Relaxed structures from a DFT study of one Nb atom on free-standing monolayer 1H-WS2 with O in place of one S of the upper face

They can include metastable forms and reference structures, such as a clean host or a free molecule. Learned potentials proposed many of the starting structures, and made any amorphous part.

A slab (NbOS53W27, net moment 3 μB), relaxed in r2SCAN+rVV10:
82
Lattice="14.2655 8.2362 0 -14.2655 8.2362 0 0 0 17" pbc="T T F"
S 10.769 8.064 6.817
S 13.97 8.103 6.75
S -7.673 8.068 6.923
S -1.505 2.646 7.023
S 1.608 2.987 6.977
S -6.241 5.396 7.009
S -3.113 5.436 7.018
S 6.25 5.444 7.024
S -9.444 5.457 7.016
S 0.005 5.691 6.951
S 3.15 5.729 6.953
S -10.87 8.151 6.969
S -4.669 8.174 7.019
S 7.794 8.186 6.995
S -1.578 8.286 7.022
S 4.717 8.31 7.027
S 1.569 8.37 7.026
S -6.396 10.909 7.019
S 9.528 10.926 6.992
S -3.216 10.95 7
S -0.021 11.031 7.013
S 3.155 11.048 7.027
S 6.347 10.975 7.012
S -4.907 13.613 6.97
S -1.689 13.651 6.952
S 1.551 13.776 6.987
S -9.611 10.9 7.093
W 12.269 8.817 8.415
Nb 0.313 1.427 8.481
W 10.928 6.314 8.502
W 9.404 9.064 8.537
W -0.13 14.646 8.472
W -3.131 3.574 8.553
W 0.012 3.998 8.571
W 3.135 4.074 8.596
W -7.789 6.315 8.583
W -4.682 6.336 8.586
W 7.833 6.352 8.565
W -1.569 6.46 8.589
W 4.723 6.489 8.599
W 1.569 6.567 8.601
W -9.111 8.843 8.58
W -6.249 9.064 8.588
W -3.153 9.152 8.588
W -0.017 9.231 8.594
W 3.148 9.241 8.601
W 6.302 9.166 8.587
W -11.369 9.815 8.571
W -7.97 11.844 8.587
W -4.82 11.828 8.567
W 7.968 11.827 8.576
W -1.65 11.892 8.559
W 4.782 11.901 8.585
W 1.551 11.976 8.575
W 3.202 14.599 8.559
O 13.864 8.085 9.567
S -1.481 2.552 10.006
S -3.111 5.403 10.136
S 6.28 5.449 10.146
S -9.463 5.469 10.136
S 7.847 8.187 10.137
S -9.61 10.894 10.08
S -6.38 10.922 10.145
S 9.555 10.896 10.119
S -3.208 10.981 10.147
S -0.035 11.065 10.142
S -4.853 13.65 10.119
S -1.672 13.741 10.076
S 1.494 13.858 10.088
S 1.578 2.927 10.16
S -6.241 5.386 10.156
S -0.005 5.662 10.229
S 3.149 5.72 10.25
S -10.894 8.145 10.164
S -7.682 8.067 10.247
S 10.901 8.076 10.152
S -4.669 8.172 10.159
S -1.583 8.286 10.163
S 4.732 8.314 10.169
S 1.563 8.374 10.177
S 6.358 10.979 10.156
S 3.146 11.074 10.152

A slab (NbOS53W27, net moment 1 μB), relaxed in r2SCAN+rVV10:
82
Lattice="14.2655 8.2362 0 -14.2655 8.2362 0 0 0 17" pbc="T T F"
S -14.187 8.198 6.392
S 1.607 2.775 6.538
S -11.04 8.244 6.527
S -1.616 2.775 6.573
S -9.482 5.48 6.588
S -6.311 5.486 6.647
S -0.012 5.5 6.624
S 3.167 5.503 6.61
S 6.354 5.496 6.634
S -7.885 8.236 6.611
S 1.56 8.241 6.638
S 4.738 8.236 6.622
S -9.481 10.994 6.593
S -6.31 10.986 6.647
S 3.155 10.977 6.621
S 6.35 10.986 6.628
S 1.582 13.692 6.561
S -3.171 5.458 6.68
S 9.543 5.512 6.706
S -4.727 8.23 6.667
S -1.593 8.233 6.671
S 7.928 8.233 6.66
S 11.073 8.238 6.699
S -3.15 10.991 6.682
S -0.034 10.989 6.659
S 9.511 10.965 6.679
S -1.631 13.753 6.678
W -1.424 0.868 7.996
W -12.666 9.145 8.028
W 0.008 3.634 8.143
W 3.176 3.65 8.145
W -11.092 6.412 8.111
W -9.498 9.152 8.142
W 0.048 14.701 8.081
W -3.162 3.61 8.237
W -6.346 3.662 8.217
W -7.921 6.408 8.177
W -4.746 6.396 8.232
W -1.579 6.388 8.222
W 1.579 6.397 8.189
W 4.746 6.401 8.185
W 7.91 6.401 8.23
W -6.331 9.149 8.206
W -3.161 9.156 8.242
W -0.005 9.156 8.222
W 3.154 9.152 8.19
W 6.31 9.156 8.189
W -7.922 11.895 8.188
W -4.746 11.89 8.234
W -1.58 11.931 8.236
W 1.576 11.91 8.184
W 4.748 11.902 8.173
W 11.076 6.465 8.316
W 9.472 9.157 8.268
O -14.161 8.247 9.159
S -1.507 2.562 9.737
S 1.584 2.677 9.672
S 0.012 5.437 9.75
S -9.535 5.51 9.715
S 3.163 5.462 9.736
S -11.137 8.245 9.657
S -7.945 8.236 9.739
S -9.522 10.966 9.722
S 3.162 10.996 9.744
S 1.588 13.794 9.693
S -4.771 2.756 9.808
S -6.359 5.498 9.773
S -3.152 5.457 9.791
S 6.312 5.477 9.766
S -4.758 8.234 9.79
S -1.574 8.223 9.793
S 1.585 8.225 9.764
S 4.728 8.232 9.75
S 7.827 8.24 9.78
S -6.354 10.973 9.772
S -3.151 11 9.807
S 0.012 11.008 9.781
S 6.311 10.989 9.757
S -4.791 13.693 9.81
S -1.484 13.918 9.847
S 10.633 8.102 10.158
Nb 12.867 8.32 10.608

A slab (NbOS53W27, net moment 3 μB), relaxed in r2SCAN+rVV10:
82
Lattice="14.2655 8.2362 0 -14.2655 8.2362 0 0 0 17" pbc="T T F"
S -0.035 0.426 6.385
S 1.625 3.006 6.639
S 1.781 13.461 6.592
S -11.115 8.193 6.705
S 4.768 2.764 6.775
S -1.654 2.851 6.763
S -0.022 5.605 6.813
S 3.188 5.602 6.826
S -7.921 8.186 6.809
S 4.876 13.618 6.786
S -6.311 5.42 6.885
S -3.19 5.489 6.877
S 6.338 5.507 6.887
S -4.773 8.207 6.873
S -1.607 8.266 6.901
S 1.572 8.299 6.904
S 4.786 8.266 6.921
S 3.195 10.922 6.91
S 6.38 10.925 6.928
S 9.517 10.891 6.938
S -6.346 10.956 6.882
S 11.119 8.095 7.029
S 7.977 8.22 6.973
S -3.171 11.006 7.002
S -0.09 11.002 6.988
S -4.776 13.672 6.966
S -1.441 13.846 7.435
W 0.73 15.176 7.704
W 1.567 1.191 8.123
W -1.46 1.057 8.311
W 0.006 3.742 8.313
W 3.172 3.729 8.325
W -9.553 9.134 8.302
W 3.27 14.511 8.28
W 6.299 3.637 8.406
W -3.161 3.654 8.441
W -7.923 6.362 8.405
W -4.769 6.378 8.445
W -1.601 6.419 8.432
W 1.578 6.442 8.413
W 4.746 6.424 8.447
W -6.388 9.105 8.416
W 1.582 11.839 8.446
W 7.883 6.368 8.51
W -3.222 9.103 8.473
W -0.026 9.148 8.499
W 3.181 9.148 8.49
W 6.366 9.129 8.516
W 9.571 9.1 8.538
W -4.838 11.844 8.529
W 4.784 11.876 8.456
W 7.949 11.855 8.488
W -1.65 11.823 8.684
W -3.364 14.472 8.708
O 0.151 0.327 9.342
Nb -0.84 15.009 9.597
S -11.228 8.245 9.74
S 1.472 13.831 9.815
S -1.497 2.778 9.948
S 1.59 2.808 9.867
S -8.026 8.218 9.931
S -9.582 10.935 9.9
S 6.258 5.436 10.017
S -9.517 5.493 9.992
S -6.353 5.477 10.011
S -3.168 5.478 10.005
S 0.002 5.493 9.955
S 3.149 5.488 9.964
S -4.829 8.186 10.01
S -1.619 8.201 10.036
S 1.579 8.216 10.033
S -6.46 10.898 10.013
S 3.176 10.995 10.037
S -4.705 2.724 10.054
S 4.756 8.219 10.056
S 7.95 8.206 10.087
S 11.355 8.211 10.097
S -3.306 10.817 10.103
S 0.04 10.939 10.104
S 6.35 10.973 10.056
S 9.275 5.375 10.174
S -2.083 13.304 10.615

A slab (NbOS53W27, net moment 3 μB), relaxed in r2SCAN+rVV10:
82
Lattice="14.2655 8.2362 0 -14.2655 8.2362 0 0 0 17" pbc="T T F"
S 0.01 0.194 6.75
S 1.583 3.022 6.828
S -1.61 2.971 6.852
S 9.228 5.326 6.934
S -1.909 13.564 6.916
S 1.832 13.615 6.909
S 5.011 13.555 6.914
S -6.262 5.429 7.024
S 6.234 5.443 7.024
S -3.183 5.548 7.006
S 3.155 5.575 6.998
S -0.022 5.657 6.965
S 11.17 8.149 7.04
S -11.173 8.175 6.986
S -7.967 8.169 7.016
S -4.811 8.211 7.024
S 4.778 8.23 7.026
S 7.951 8.168 7.033
S -1.625 8.298 7.015
S 1.585 8.306 7.013
S -9.567 10.943 6.998
S -6.463 10.886 7.023
S -3.291 10.921 7.029
S 3.239 10.942 7.018
S 6.436 10.881 7.025
S 9.548 10.921 7.015
S -0.032 11.018 7.007
W -1.499 1.272 8.441
W 1.501 1.337 8.417
W 1.302 15.35 8.397
W 3.128 3.728 8.54
W -0.016 3.826 8.5
W -9.574 9.102 8.548
W 3.55 14.351 8.538
Nb -1.246 15.225 8.478
W 6.241 3.605 8.587
W -3.147 3.706 8.553
W -7.849 6.322 8.587
W 7.811 6.319 8.599
W -4.746 6.398 8.595
W 4.714 6.415 8.593
W -1.603 6.476 8.568
W 1.566 6.482 8.563
W -6.416 9.08 8.595
W -3.245 9.132 8.593
W 6.386 9.084 8.602
W 9.564 9.088 8.574
W -0.02 9.203 8.574
W 3.201 9.152 8.588
W -4.921 11.809 8.596
W -1.679 11.828 8.57
W 4.882 11.813 8.586
W 7.994 11.832 8.593
W 1.612 11.85 8.55
W -3.579 14.358 8.569
O 0.049 0.251 9.505
S -11.297 8.165 9.982
S 11.282 8.164 10.017
S 4.648 2.686 10.121
S -1.538 2.876 10.145
S 1.525 2.905 10.142
S -3.154 5.514 10.144
S 3.124 5.53 10.139
S -0.017 5.592 10.122
S -8.011 8.177 10.14
S -1.608 8.282 10.144
S 1.573 8.289 10.14
S -3.267 10.936 10.147
S 9.589 10.918 10.135
S -0.02 11.03 10.124
S 3.207 10.97 10.135
S 1.7 13.708 10.071
S -6.27 5.43 10.165
S 6.227 5.433 10.167
S -4.808 8.21 10.17
S 4.765 8.228 10.169
S 7.978 8.175 10.154
S -6.472 10.889 10.168
S 6.431 10.893 10.168
S -5.005 13.575 10.25
S -1.824 13.617 10.17
S 4.955 13.579 10.235

A slab (NbOS53W27, net moment 3 μB), relaxed in r2SCAN+rVV10:
82
Lattice="14.2655 8.2362 0 -14.2655 8.2362 0 0 0 17" pbc="T T F"
S -2.052 13.276 6.511
S 0.093 0.589 6.568
S -1.62 2.924 6.927
S 11.216 8.195 6.852
S -4.966 13.593 6.894
S 1.654 2.94 6.961
S 6.279 5.434 7.047
S -3.208 5.534 7.042
S -0.008 5.58 7.016
S 1.591 8.24 7.045
S 4.765 8.221 7.032
S 7.927 8.2 6.975
S -3.293 10.815 7.006
S 0.049 10.927 7.008
S 6.341 10.965 7.043
S 9.51 10.98 6.981
S -6.362 5.481 7.077
S 3.18 5.527 7.054
S -7.998 8.204 7.133
S -4.831 8.2 7.09
S -1.625 8.232 7.053
S -9.534 10.922 7.098
S -6.434 10.892 7.07
S 3.178 10.983 7.08
S 4.755 13.694 7.097
S -11.13 8.164 7.156
Nb -0.704 15 7.341
S 1.473 13.803 7.357
W -3.309 14.474 8.32
W -1.47 1.088 8.401
W -1.629 11.789 8.446
W 1.515 1.152 8.518
W -0.005 3.748 8.547
W 9.576 9.105 8.479
W -3.181 3.678 8.564
W 3.179 3.709 8.627
W -4.779 6.387 8.644
W -1.604 6.419 8.609
W 1.582 6.43 8.611
W 4.758 6.409 8.617
W 7.904 6.362 8.553
W -3.226 9.102 8.635
W -0.017 9.137 8.603
W 3.193 9.129 8.611
W 6.374 9.118 8.576
W -4.826 11.847 8.564
W -7.963 11.861 8.647
W 7.945 11.855 8.595
W -7.933 6.36 8.676
W -9.584 9.121 8.691
W -6.395 9.108 8.677
W 1.579 11.801 8.682
W 4.787 11.862 8.652
W 3.263 14.508 8.781
W 0.675 15.216 9.431
S -1.393 13.887 9.605
O 0.026 0.511 9.793
S 11.244 8.14 9.897
S -1.581 2.772 10.105
S 8.019 8.209 10.087
S 9.554 10.883 10.102
S -3.181 11.002 10.115
S -0.085 10.97 10.145
S -4.73 13.707 10.087
S 4.713 2.738 10.227
S 1.556 2.858 10.164
S -6.318 5.42 10.203
S -3.174 5.467 10.173
S -0.013 5.519 10.164
S 3.171 5.53 10.19
S 6.349 5.489 10.172
S -11.328 8.215 10.222
S -7.984 8.2 10.249
S -4.788 8.204 10.229
S -1.601 8.229 10.184
S 1.582 8.243 10.174
S 4.799 8.229 10.169
S 3.21 10.893 10.205
S 6.396 10.912 10.17
S -6.36 10.967 10.202
S 4.862 13.63 10.296
S 1.813 13.457 10.489

A slab (NbOS53W27, net moment 3 μB), relaxed in r2SCAN+rVV10:
82
Lattice="14.2655 8.2362 0 -14.2655 8.2362 0 0 0 17" pbc="T T F"
Nb -0.27 14.797 6.547
S 0.008 0.617 6.55
S -2.096 13.395 6.687
S 11.032 8.282 6.999
S 1.653 2.841 7.127
S -1.648 2.882 7.083
S 9.359 5.453 7.119
S -4.786 2.786 7.169
S -6.334 5.496 7.243
S -3.187 5.531 7.211
S 0.004 5.541 7.184
S 3.176 5.508 7.228
S 6.296 5.475 7.219
S -11.06 8.219 7.167
S -7.923 8.224 7.243
S -4.777 8.222 7.244
S -1.589 8.235 7.224
S 1.6 8.234 7.236
S 4.757 8.223 7.242
S 7.881 8.237 7.174
S -6.378 10.948 7.213
S -3.229 10.884 7.181
S -9.504 10.976 7.221
S 0.033 10.956 7.192
S 6.337 10.981 7.239
S -9.465 5.477 7.257
S 3.208 10.945 7.258
S 1.69 13.654 7.287
W -1.547 0.944 8.468
W 11.053 6.395 8.528
W 1.521 0.936 8.569
W -3.177 3.672 8.731
W -0.004 3.669 8.682
W 7.902 6.404 8.743
W 9.522 9.153 8.673
W -4.778 11.888 8.73
W -1.606 11.893 8.651
W -6.331 3.655 8.789
W 3.173 3.666 8.772
W -11.048 6.402 8.814
W -7.902 6.403 8.817
W -4.753 6.403 8.809
W -1.584 6.404 8.777
W 1.581 6.401 8.788
W 4.751 6.397 8.805
W -9.53 9.147 8.779
W -6.352 9.148 8.808
W -3.182 9.132 8.793
W 3.187 9.126 8.814
W 6.352 9.143 8.79
W 0 9.15 8.781
W 1.611 11.839 8.817
W -7.934 11.888 8.79
W 4.776 11.885 8.823
W 0.23 14.665 8.907
O -0.032 0.07 9.572
S 11.217 8.212 10.093
S -1.601 13.799 10.138
S -1.559 2.635 10.19
S 1.53 2.668 10.24
S 9.57 5.532 10.227
S 4.737 2.735 10.348
S -0.008 5.441 10.317
S -3.151 5.46 10.343
S 6.357 5.487 10.35
S 7.99 8.234 10.302
S -11.217 8.282 10.284
S 9.548 10.934 10.297
S -6.327 10.999 10.346
S -3.15 11.023 10.282
S -0.057 11.004 10.313
S -9.475 5.495 10.385
S -6.319 5.472 10.376
S 3.154 5.472 10.361
S -7.951 8.246 10.369
S -4.757 8.238 10.375
S -1.58 8.23 10.35
S 1.573 8.225 10.361
S 4.781 8.219 10.373
S 3.192 10.943 10.386
S 6.371 10.963 10.368
S 1.735 13.641 10.453
